Simulation summary

TASK on r2SCAN+rVV10 geometries predicts that a ferroelectric o-phase (Pca21) Hf₀.₅Zr₀.₅O₂ (001) layer between two grounded Mo (110) contacts (8 cation planes thick, ordered alloy, bcc Mo strained to fit the film, single domain, polarization counted from cubic fluorite, with Si in place of all the outermost cations at its top interface, polarized toward the top interface) (remark: the same calculation in HSE06 missed its lab check; an interface reacted) has an electron Schottky barrier height with polarization pointing away from the interface of 1.83 eV, an electron barrier Φ_e at the interface with positive bound polarization charge of 1.09 eV, a p-type Schottky barrier with polarisation pointing away from the interface of 3.49 eV and a hole Schottky barrier height with polarization pointing toward the interface of 4.23 eV.

HSE06 band edges on the r2SCAN+rVV10 line-up predicts that a shorted capacitor of polar (Pca21) Hf0.5Zr0.5O2 (001) between W(110) electrodes (10 cation planes thick, ordered alloy, bcc W strained to fit the film, abrupt single-domain model, polarization counted from cubic fluorite) (remark: this method missed its lab check) has an electron Schottky barrier height with polarization pointing away from the interface of 1.97 eV, an electron barrier Φ_e at the interface with positive bound polarization charge of 2.34 eV, a p-type Schottky barrier with polarisation pointing away from the interface of 3.79 eV and a hole Schottky barrier height with polarization pointing toward the interface of 3.42 eV.

RPBE on r2SCAN+rVV10 geometries predicts that a (001)-oriented SrRuO₃/P4mm-BaTiO₃/SrRuO₃ heterostructure with SrO-terminated electrodes under short-circuit boundary conditions (13 cation planes thick, ending in TiO2, cubic perovskite SrRuO3 strained to fit the film, abrupt single-domain model) (remark: the same calculation in HSE06 missed its lab check) has an electron Schottky barrier height with polarization pointing away from the interface of 0.82 eV, an electron barrier Φ_e at the interface with positive bound polarization charge of 0.32 eV, a p-type Schottky barrier with polarisation pointing away from the interface of 1.06 eV and a hole Schottky barrier height with polarization pointing toward the interface of 1.56 eV.